Simulation summary

At the HSE06 hybrid DFT level, boron in an interstitial position in zinc blende SiGe (an ordered alloy, charge 0, spin 1/2, about Cs symmetry, nucleus: Ge with 1 B at 1.98 Å and 2 Si at 2.32 Å, with the most spin) (remark: this charge is never the stable one; the isotropic part lacks core polarization) shows an isotropic component of the germanium-73 hyperfine tensor of -69.6 MHz and a ⁷³Ge dipolar hyperfine constant T (A∥ = a_iso + 2T) of -22.0 MHz.